Task: estimate the PBEsol ΔSCF on r2SCAN+rVV10 geometries result for an As atom (bonded to 3 H, and to Si of the surface) of intact adsorbed AsH3 on bare Si(100), with buckled dimers (p(2×2)) (coverage 0.85 per nm²) (remark: not checked against measurements; at best metastable, as a reacted form is lower).
Answer: ΔE<sub>B</sub>(As 3d5/2) relative to As bound to 3 H in AsH<sub>3</sub>(g) -0.47 eV

Q: What does RPBE ΔSCF on r2SCAN+rVV10 geometries give for an As atom (bonded to 3 H, and to Ni of the surface) of intact adsorbed AsH3 on pristine (010) facet of Pnma NiSi (smallest lattice constant b) (coverage = 0.89/nm2) (remark: not checked against measurements; the thin slab distorts; the surface is metastable, as it has a lower form; at best metastable, as a reacted form is lower)?
A: The As 3d5/2 binding energy shift relative to As bonded to 3 H in gas-phase AsH<sub>3</sub>, with the work function of the adsorbate-free surface added is -1.75 eV.

Q: What does RPBE ΔSCF on r2SCAN+rVV10 geometries give for an As atom (in AsH2; bonded to 2 H, and to 2 Ta of the surface) of reacted AsH3 (split into AsH2 (on Ta) and H (on Ta)) on bare cubic TaN(100), distorted (coverage 0.65 per nm²) (remark: not checked against measurements; the thin slab distorts; the surface is metastable, as it has a lower form; the slab is probably too thin, so it may be 0.4 eV off; other products may be lower)?
A: The As 3d5/2 binding energy shift relative to As bonded to 3 H in gas-phase AsH<sub>3</sub>, with the work function of the adsorbate-free surface added is -3.86 eV.

Task: estimate the PBEsol ΔSCF on r2SCAN+rVV10 geometries result for an As atom (bonded to 3 H, and to Ir of the surface) of intact adsorbed AsH3 on clean Ir(111) surface (coverage = 0.98/nm2) (remark: not checked against measurements; at best metastable, as a reacted form is lower).
Answer: As 3d5/2 binding energy shift relative to As bonded to 3 H in gas-phase AsH<sub>3</sub>, with the work function of the adsorbate-free surface added -0.76 eV